Calculated properties

Bi_Se in free-standing monolayer 2H-MoSe₂
functional: r2SCAN+rVV10 with spin–orbit coupling
remark: such values missed their lab check
E(+/0) - E_VBM: -0.21 eV
E_CBM - E(+/0): 1.67 eV
vacuum-aligned ε(+1/0): -5.69 eV
E(0/−) - E_VBM: 0.66 eV
E_CBM - E(0/−): 0.80 eV
vacuum-aligned ε(0/-1): -4.82 eV

single Ru adatom on Ta-substituted Cu(111) (Ta in 1/4 of the top layer)
functional: DFT-PBEsol
remark: the same calculation in r2SCAN+rVV10 missed its lab check on metal adatoms; the adatom is metastable, as it's lower once it enters or rearranges the surface; the added element's arrangement is assumed
energy of adsorption from the free atom (negative for stable adsorption): -6.210 eV

bare Mo(110) versus amorphous SiO2 with 4.1 OH per nm², initial uptake of dicarbonyl(methylcyclopentadienyl)(nitrosyl)molybdenum after the inhibitor acetylacetone (enol) (100 Pa; a full layer wherever it stays), precursor at 10 Pa
functional: transition-state theory on optB88-vdW//r2SCAN+rVV10 (no better than guessing on published processes)
remark: r2SCAN+rVV10 missed its lab check on sticking probabilities; first steps on ideal surfaces, not a film's selectivity; one patch of a glass that a learned potential made; the slab has a lower form; this approach missed its lab check on selectivity; uptake on Mo(110) is rough
base-10 logarithm of the uptake rate on Mo(110) relative to SiO₂ at 250 °C: -14.4
base-10 logarithm of the uptake rate on Mo(110) relative to SiO₂ at 350 °C: -12.6

zinc blende boron phosphide, Ta-for-B substitution, uncharged, 2 unpaired e⁻
functional: r2SCAN + T-matrix and Boltzmann transport
remark: this method missed its lab check; leaves out scattering by the defect's spin or reorientation
critical defect concentration for a 10% drop in κL at room temperature: 1.2e+18 per cm³
critical defect concentration for a 50% drop in κL at room temperature: 1.9e+19 per cm³

Ti(NH3)Cl3 adsorbed on N/Ti-terminated TiN(100)
functional: RPBE//rev-vdW-DF2
remark: the same calculation in rev-vdW-DF2 missed its lab check
reaction energy to form it from solid titanium and gaseous HCl, NH₃ and H₂: -5.19 eV

Ti(CH₃)Cl₂* + AlH₃Cl* → TiH(CH₃)Cl₂* + AlH₂Cl* step on the (110) surface of Al₃Ti with Al termination
functional: RPBE//rev-vdW-DF2
reaction barrier referenced to the separately adsorbed reactants: 0.33 eV

B11 TiCu
functional: RPBE
remark: not checked against measurements
areal ballistic conductance for transport normal to the (001) plane: 0.519 ×10¹⁵ S/m²
areal ballistic conductance for transport normal to the (100) plane: 0.713 ×10¹⁵ S/m²
areal ballistic conductance for transport normal to the (110) plane: 0.679 ×10¹⁵ S/m²
areal ballistic conductance for transport normal to the (101) plane: 0.688 ×10¹⁵ S/m²
areal ballistic conductance for transport normal to the (111) plane: 0.672 ×10¹⁵ S/m²
direction-averaged specific Sharvin conductance: 0.655 ×10¹⁵ S/m²

[TeOF₃(OH)₂]- in aqueous media, octahedrally coordinated, singlet spin state
functional: B3LYP-D4/C-PCM with no outer waters
highest normal-mode frequency (harmonic): 3721 cm⁻¹

clean monoclinic ZrO₂(1̄11) slab, C atom (in C4F4; bonded to F and C, and to O of the surface) of reacted hexafluorobutadiene (split into C4F4 (on O and Zr) and 2 × F (on Zr)), adsorption density 0.75 nm⁻²
functional: HSE06 ΔSCF on r2SCAN+rVV10 geometries
remark: not checked against measurements; other products may be lower; less sure, as electrons probably drifted into a level that the hole pulls down
BE(C 1s) − BE(C 1s, C bonded to 2 F and C in C₄F₆ gas): -0.77 eV

diamond cubic silicon, Cr at a substitutional site, net spin moment: 2 μB for charge 0, 3 μB for charge -1
functional: HISS
remark: may be a broken-symmetry spin state
mass-weighted lattice relaxation ΔQ between the 0 and -1 charge states: 2.14 amu^½ Å
maximum ionic displacement between the 0 and -1 charge states: 0.17 Å

reaction Al(C2H5)2(hfac)* → Al(C2H5)(hfac)* + C2H5* on Al-terminated θ-CuAl2(001), hfac: hexafluoroacetylacetonate
functional: harmonic transition-state theory on RPBE//rev-vdW-DF2
remark: the barrier may be too low, as DFT didn't follow the whole path
log10(k1/s⁻¹), forward step, T = 200 °C: 7.0
log10(k1/s⁻¹), forward step, T = 300 °C: 8.0
log10(k1/s⁻¹), forward step, T = 400 °C: 8.7
log10 of the reverse rate constant in s⁻¹ at 300 °C, per site at unit coverages: 2.1
log10 of the probability of reaction per surface impingement from the gas at 300 °C: -7.7

Cu substituting for Sc at the Σ11 (113)[1-10] symmetric tilt grain boundary in L12 Al3Sc, one solute atom per 1.11 nm²
functional: RPBE
remark: not checked against measurements
E_seg,min (from a substitutional site in bulk Al₃Sc, negative if bound): -0.92 eV

monoclinic HfO2 in P21/c, Fe on Hf's site, charge -1, spin 5/2, about C1 symmetry, nucleus: O with 1 Fe at 1.96 Å and 2 Hf at 2.02 to 2.11 Å, 1.96 Å from the atom with the most spin
functional: PBEsol on HSE06 geometries
¹⁷O isotropic hyperfine coupling constant: -13.5 MHz
anisotropic ¹⁷O hyperfine coupling constant b (A∥ = a + 2b): -2.64 MHz
¹⁷O quadrupole coupling constant: -1.31 MHz
atomic spin population (Voronoi partitioning): 0.178 electrons

IBr⁺ → Br⁺ + I (gas phase)
functional: ωB97M-V//ωB97X-D3(BJ)
remark: not checked against measurements
energy change on dissociation at 0 K: 3.63 eV

[TaO(C₆H₄NO₂)(OH)₂(H₂O)] dissolved in water, distorted octahedral, singlet, ligand bound by 1 carboxyl O and 1 ring N; ligand, in any protonation state: picolinate
functional: ωB97M-V/SMD//B3LYP-D4 with no outer waters
HOMO level: -10.201 eV
LUMO energy level (E_LUMO, potentially a diffuse state): -0.150 eV
solvation energy from a continuum solvent model: -181.4 kJ mol⁻¹
dipole moment μ: 16.05 D

first transition state in the aqueous cleavage of the Si-O bond of Si(OH)F2-OSiH3 (a cluster model of SiO2) by OH⁻ with N(CH3)4⁺, 3 further explicit waters, etchant at 1 mol/L, its parts already together, associative path; at this point: Si-O forms and 2 H transfers
functional: ωB97M-V/SMD//B3LYP-D4
bond order (Wiberg) of the Si–O linkage to the departing fragment: 0.72
IAO-derived charge of the silicon center: 1.98 e
q_IAO(leaving O): -1.02 e
Wiberg bond order of the Si–O bond being formed: 0.23

the gas-phase reaction Al(dmap)(CH3)2 → Al(dmap) + C2H6, dmap: 1-dimethylamino-2-propoxide
functional: CCSD(T)//PBE0-D3(BJ)
remark: not checked against measurements
ΔrH(298 K): 168.2 kJ mol⁻¹

amorphous InGaZnO4 (cooled at 270 K/ps), O atom (bonded to 3 In and 1 Zn at 1.88 to 2.33 Å), defect-free, quenched sample 6
functional: HSE06 on r2SCAN geometries
remark: such values missed their lab check; a learned potential made the glass
¹⁷O quadrupolar coupling constant C_Q: 2.48 MHz

*AlHCl₂ → *AlHCl + *Cl over Co(0001)
functional: harmonic transition-state theory on optB88-vdW//rev-vdW-DF2
remark: the same calculation in rev-vdW-DF2 missed its lab check on barriers; the path may not begin at the reactant's pose
log10 of the reverse rate constant in s⁻¹ at 300 °C, per site at unit coverages: 11.9
log10 of the probability of reaction per surface impingement from the gas at 300 °C: 0.0

dissociative electron capture by gaseous SnH₂I₂ to give SnHI₂ + H⁻
functional: CCSD(T)//ωB97X-D3(BJ)
remark: not checked against measurements
thermochemical threshold at 0 K: 2.21 eV

tungsten (W) in No. 229
functional: PBEsol on rescaled r2SCAN geometries
remark: not checked against measurements
bulk Sharvin conductance per unit area in the [11̄1̄] direction at room temperature: 0.953 ×10¹⁵ S/m²

the aqueous equilibrium [Zn(H2O)6]²⁺ + C2H3O2⁻ ⇌ [Zn(C2H3O2)(H2O)5]⁺ + H2O, ligand, in any protonation state: acetate
functional: ωB97M-V/SMD//B3LYP-D4 with no outer waters
remark: this method missed its lab check; the method's mean absolute error on like measurements is 8.1 log units
log stability constant (log₁₀ K) at 25 °C: 7.0
standard Gibbs free energy of reaction at 25 °C: -40.1 kJ mol⁻¹

dissociative electron capture by gaseous CuHCl to give CuH + Cl⁻
functional: B2GP-PLYP-D3(BJ)//ωB97X-D3(BJ)
remark: not checked against measurements
thermochemical threshold at 0 K: -1.62 eV

vacant O site near the boundary between non-crystalline HfO₂ and non-crystalline SiO₂, 2.0 Å into the amorphous HfO2 from interface 1, total charge 0, reaction: among the atoms of the O vacancy + H2, a step that breaks Hf-H, Hf-O, Hf-H, Hf-O, Hf-O and Hf-H and forms Hf-O, Hf-H, Hf-O, Hf-O, Hf-O, Hf-O, Hf-H, Hf-H and O-Si
functional: DFT (r2SCAN)
remark: one path at one site in one model; a more direct path may be much lower; may include a change elsewhere in the stack; the start was held apart, and is no minimum; a doubtful saddle; no saddle lies above both ends; the start differs between HSE06 and r2SCAN; not checked against measurements
ETS − EIS: 0.00 eV

wurtzite InN in P63mc, P on N's site, neutral, 1e20 defects/cm³
functional: HSE06 (partly with r2SCAN force constants) + T-matrix and Boltzmann transport
remark: the same calculation in r2SCAN missed its lab check
mean defect-induced phonon scattering rate at 0.5 THz: 0.0086 ns⁻¹
mean defect-induced phonon scattering rate at 1 THz: 0.20 ns⁻¹
mean defect-induced phonon scattering rate at 1.5 THz: 2.0 ns⁻¹
mean defect-induced phonon scattering rate at 2 THz: 20 ns⁻¹
mean defect-induced phonon scattering rate at 3 THz: 47 ns⁻¹
mean defect-induced phonon scattering rate at 4 THz: 36 ns⁻¹

wurtzite CoO(0001) with 5.7 bridging OH per nm² (a model of native cobalt oxide), reaction [C2H3O2]* + MoO2Cl2 → Cl* + [C2H3O2]MoO2Cl* at a full inhibitor layer of acetic acid (bound by AcOH + OH* → C2H3O2* + H2O; 5.7 per nm²), 1.40 nm² periodic slab, gas held at 10 Pa
functional: transition-state theory on optB88-vdW//r2SCAN+rVV10
remark: not checked against measurements; from a constrained structure, not a true saddle; in the adsorbed product the ligand only bridges to the surface; its electronic state is in doubt; the product can fall back, so it assumes a further step that takes 1 s; this method nearly closes the oxide's gap; with estimated vibrations
log10(r_net / s⁻¹) per site at 250 °C, competing reactions neglected: -5.9
log10(r_net / s⁻¹) per site at 400 °C, competing reactions neglected: -7.5
log10(r_net / s⁻¹) per site at 550 °C, competing reactions neglected: -8.5

thermal ALD of Rh on Rh(111) using Rh(acac)(cod) and CH₃OH, doses: 10 Pa for 2 s then 100 Pa for 10 s, with 5 s purges, acac: acetylacetonate, cod: 1,5-cyclooctadiene
functional: a mean-field microkinetic model on optB88-vdW//rev-vdW-DF2 (worse than guessing on published processes)
remark: this model missed its lab check; the model has no sink for the precursor's carbon, so any that stays limits growth; no growth of Rh, with solid C favoured; that may be false, as this functional puts deposition too far uphill; not yet steady
net Rh atom uptake per ALD cycle at 100 °C: 0.00 atoms/nm²

C2H4 adsorbed on Si/Ti-terminated C54-TiSi2(131) (axes a < b < c)
functional: r2SCAN+rVV10//rev-vdW-DF2
remark: the same calculation in rev-vdW-DF2 missed its lab check
adsorbate binding energy (negative = attractive): -1.51 eV
E_form using CH₄ gas and H₂ gas as references: 1.10 eV

hexagonal wurtzite AlN containing scandium on 25% of cation sites, arranged as whole columns along [0001], Al₃₆Sc₁₂N₄₈ periodic cell, no epitaxial constraint, relaxed lattice
functional: hybrid DFT (HSE06)
remark: the same calculation in r2SCAN+rVV10 missed its lab check
piezoelectric coupling coefficient kt^2: 15.7 %

dissociative electron ionisation of isolated Mo(OH)₃ (products: Mo(OH)₂, OH⁺, 2 e⁻)
functional: r2SCAN-D4//ωB97X-D3(BJ)
remark: not checked against measurements
thermochemical threshold at 0 K: 17.39 eV

amorphous SiO2 with 4.1 OH per nm², reaction [C5H15N2Si]* + Ru(tmm)(CO)3 → [C5H15N2Si]Ru(tmm)(CO)2* + CO (Ru(tmm)(CO)3 = tricarbonyl(trimethylenemethane)ruthenium) at a full inhibitor layer of tris(dimethylamino)(methyl)silane (bound by SiMe(NMe2)3 + H* → SiC5H15N2* + C2H7N; 1.4 per nm²), less one molecule per cell,, 1.45 nm² cell
functional: r2SCAN+rVV10
remark: an unconfirmed saddle; one patch of a glass that a learned potential made; the slab has a lower form
atoms-in-molecules (AIM) charge of the reacting N atom at the transition state: -1.45 e
atoms-in-molecules (AIM) charge of the reacting Ru atom at the transition state: 0.85 e
atoms-in-molecules (AIM) charge of the reacting C atom at the transition state: 1.11 e

SiCl₄/F-covered GaN(0001), 3 F per 4 top Ga, molecular adsorption, coverage 0.95 nm⁻²
functional: ωB97M-V//r2SCAN+rVV10
remark: not checked against measurements; partly dissociated, with a bond stretched by over 18%; the slab has an unscreened polarization field; at best metastable, as a reacted form is lower in r2SCAN+rVV10; a bond of the surface opens
electronic adsorption energy ΔE_ads, exothermic negative: -1.03 eV